crystal; space group; case; functional; remark; result
non-symmetric 111° grain boundary on (1 0 1)_1/(-5 -3 1)_2 in NiSi of the MnP type; -; -; r²SCAN; -; maximum interstitial hole radius, hole centre to nearest atom centre 2.11 Å
gas-phase reaction HfCp2Cl2 → HfCp2Cl + Cl; -; -; a collision-limit estimate on ωB97M(2)//PBE0-D3(BJ) with Lindemann falloff; not checked against measurements; log10(k_max / s⁻¹) at 300 °C in 100 Pa N2, with k_max an upper bound on the rate constant -24.2
near-interface Si dangling bond with three O back-bonds at SiO2/Si(110); -; 4.3 Å into the amorphous SiO2 from interface 2, total charge 0, reaction: Si• + H2 → Si-H + H; r²SCAN; "one path at one site in one model; the products have a lower arrangement; the same calculation in HSE06 missed its lab check"; E_TS − E_FS 0.05 eV
the reaction CH3NCH* → CH3N* + CH* on Si-terminated hexagonal MoSi2(10-11); -; -; rev-vdW-DF2; the barrier may be too low, as DFT didn't follow the whole path; "transition-state C–N bond length for the bond being broken 2.38 Å; modulus of the imaginary harmonic frequency of the transition structure on a rigid slab 223 cm-1; transition-state net Bader charge of the adsorbate -2.04 e; zero-point energy correction to the forward activation energy -0.09 eV"
beta-PtO2; Pnnm, no. 58; -; optB88-vdW//rev-vdW-DF2; not checked against measurements; enthalpy of formation at 298 K from solid Pt and O2 gas at 1 bar (harmonic approximation) -0.664 eV per atom
extra Si atom adsorbed on the terminating Si layer of ThSi2-type LaSi2(101); -; ideal, unreconstructed surface; r²SCAN; "not checked against measurements; its lowest form is Si vacancy plus 2 × Si adatom; a lower path may exist; another, rearranged cut of this plane is lower; this ideal face wouldn't be stable in equilibrium"; "harmonic TST attempt frequency for the [010] hop 3.4 THz; unstable-mode frequency at the saddle point, [010] hop (magnitude) 2.2 THz"
brookite TiO2 alloyed with Hf on the Ti sublattice (4 Hf per 8 formula units); -; single quasirandom configuration, fully relaxed at zero pressure; r2SCAN+rVV10; "this method missed its lab check; these methods wrongly put other TiO2 phases below rutile; the brookite cell's phonons weren't tested"; total-energy difference (this phase minus rutile) -17.6 meV per formula unit
substitutional W at the Si site 4.2 Å below the Ru/Si-terminated CsCl-type RuSi(110) surface; -; -; rev-vdW-DF2; -; "height h of W above the top atoms of the bare surface -4.14 Å; shift of W from its lattice site 0.08 Å; distance between W and the closest Ru atom 2.51 Å; distance between W and the closest Si atom 2.94 Å; AIM atomic charge q_W 0.96 e; maximum displacement of the host atoms 0.14 Å"
unsupported (001) nanosheet comprising 6 cationic layers of m-HfO2 (P21/c); -; 2×1 cell, bare, doped with 2 La for Hf and 1 O vacancy per 53 Å² cell, dopants in the second cation layer; r2SCAN+rVV10; "this method missed its lab check; the doped film is only metastable with the dopants in the middle"; segregation energy E_seg relative to the centre of the film (negative if favourable) -0.464 eV per La
LuAu2; I4/mmm, no. 139; -; PBEsol + Boltzmann transport with electron-phonon scattering; the same calculation in r2SCAN missed its lab check; "a-axis phonon-limited resistivity at 295 K 8.19 μΩ cm; ρ_ph along the c axis at 295 K 7.09 μΩ cm; phonon-limited ρ (295 K, from direction-averaged σ) 7.79 μΩ cm; electron mean free path λ at 295 K, from the ρλ product and the phonon-limited resistivity 19.5 nm"
single Mo adatom at an Sb-substituted close-packed step of Mo(110), with every second edge atom replaced by Sb; -; -; RPBE; "the same calculation in r2SCAN+rVV10 missed its lab check on barriers; the adatom is metastable, as it's lower once it enters or rearranges the surface; the added element's arrangement is assumed"; "migration barrier on the upper terrace, by hopping 0.551 eV; E_d for hopping along the lower side of the step edge 0.697 eV; step-descent barrier by hopping, from the upper step edge 2.799 eV; Ehrlich–Schwoebel barrier for hopping (step-descent saddle energy minus terrace saddle energy) 2.248 eV; step-down diffusion barrier via atomic exchange, relative to the upper-edge site 1.270 eV; E_ES (exchange), descent saddle relative to terrace saddle 0.719 eV"
decomposition of surface-bound CH3CH2CH2CH3 to surface-bound CH3CH2CH2CH2 and hydrogen adatom on Ni(111); -; -; RPBE//rev-vdW-DF2; the reactant is unbound in this method, so this means little; activation energy (E_a) relative to the adsorbed reactant state 1.04 eV